First-principles data

With r2SCAN, we obtain for HoRuSi (space group Pnma) a superconducting temperature at other mu star without 4f moments (0.10) of 3.1 K and a superconducting temperature at other mu star without 4f moments (0.16) of 1.2 K.
With r2SCAN, we obtain for ErGa6 (space group P4/nbm) a superconducting temperature at other mu star without 4f moments (0.10) of 1.7 K and a superconducting temperature at other mu star without 4f moments (0.16) of 0.69 K.
With r2SCAN, we obtain for the samarium platinum phosphide SmPtP (space group P-6m2) a superconducting temperature at other mu star without 4f moments (0.10) of 0.86 K and a superconducting temperature at other mu star without 4f moments (0.16) of 0.17 K.
With r2SCAN, we obtain for TbAgSn intermetallic (space group P6_3mc) a superconducting temperature at other mu star without 4f moments (0.10) of 0.00 K and a superconducting temperature at other mu star without 4f moments (0.16) of 0.00 K.
With r2SCAN, we obtain for SmB2C2 (space group P4/mbm) a superconducting temperature at other mu star without 4f moments (0.10) of 3.0 K and a superconducting temperature at other mu star without 4f moments (0.16) of 0.71 K.
Calculations on the praseodymium ruthenium germanide PrRu2Ge2 (space group I4/mmm) with r2SCAN yield a superconducting temperature at other mu star without 4f moments (0.10) of 0.00 K and a superconducting temperature at other mu star without 4f moments (0.16) of 0.00 K.
With r2SCAN, we obtain for the erbium iridium boride ErIr3B2 (space group P6/mmm) a superconducting temperature at other mu star without 4f moments (0.10) of 8.0 K and a superconducting temperature at other mu star without 4f moments (0.16) of 5.6 K.
Calculations on TbOsGa3 intermetallic (space group Pm-3m) with r2SCAN yield a superconducting temperature at other mu star without 4f moments (0.10) of 1.9 K and a superconducting temperature at other mu star without 4f moments (0.16) of 0.61 K.
With r2SCAN, we obtain for the holmium nickel silicide HoNiSi2 (space group Cmcm) a superconducting temperature at other mu star without 4f moments (0.10) of 0.74 K and a superconducting temperature at other mu star without 4f moments (0.16) of 0.00 K.
Calculations on NdZn5 intermetallic (space group P6/mmm) with r2SCAN yield a superconducting temperature at other mu star without 4f moments (0.10) of 1.5 K and a superconducting temperature at other mu star without 4f moments (0.16) of 0.46 K.
Calculations on the holmium platinum silicide HoPtSi (space group Pnma) with r2SCAN yield a superconducting temperature at other mu star without 4f moments (0.10) of 1.6 K and a superconducting temperature at other mu star without 4f moments (0.16) of 0.50 K.
With r2SCAN, we obtain for the holmium nickel germanide Ho2NiGe6 (space group Amm2) a superconducting temperature at other mu star without 4f moments (0.10) of 1.5 K and a superconducting temperature at other mu star without 4f moments (0.16) of 0.42 K.
Calculations on SmPd2Al3 intermetallic (space group P6/mmm) with r2SCAN yield a superconducting temperature at other mu star without 4f moments (0.10) of 0.92 K and a superconducting temperature at other mu star without 4f moments (0.16) of 0.16 K.
Calculations on NdCuAl3 intermetallic (space group I4mm) with r2SCAN yield a superconducting temperature at other mu star without 4f moments (0.10) of 0.00 K and a superconducting temperature at other mu star without 4f moments (0.16) of 0.00 K.
With r2SCAN, we obtain for TmNi4In intermetallic (space group F-43m) a superconducting temperature at other mu star without 4f moments (0.10) of 0.00 K and a superconducting temperature at other mu star without 4f moments (0.16) of 0.00 K.
With r2SCAN, we obtain for TmPtAl (space group Pnma) a superconducting temperature at other mu star without 4f moments (0.10) of 0.19 K and a superconducting temperature at other mu star without 4f moments (0.16) of 0.00 K.
With r2SCAN, we obtain for the samarium ruthenium boride SmRu2B2 (space group Fddd) a superconducting temperature at other mu star without 4f moments (0.10) of 0.41 K and a superconducting temperature at other mu star without 4f moments (0.16) of 0.00 K.
Calculations on PrRu3B2 (space group P6/mmm) with r2SCAN yield a superconducting temperature at other mu star without 4f moments (0.10) of 4.1 K and a superconducting temperature at other mu star without 4f moments (0.16) of 1.9 K.
Calculations on the erbium magnesium germanide Er2MgGe2 (space group P4/mbm) with r2SCAN yield a superconducting temperature at other mu star without 4f moments (0.10) of 0.00 K and a superconducting temperature at other mu star without 4f moments (0.16) of 0.00 K.
Calculations on DyAl intermetallic (space group Pbcm) with r2SCAN yield a superconducting temperature at other mu star without 4f moments (0.10) of 0.00 K and a superconducting temperature at other mu star without 4f moments (0.16) of 0.00 K.
Calculations on the praseodymium indium germanide Pr2InGe2 (space group P4/mbm) with r2SCAN yield a superconducting temperature at other mu star without 4f moments (0.10) of 1.6 K and a superconducting temperature at other mu star without 4f moments (0.16) of 0.48 K.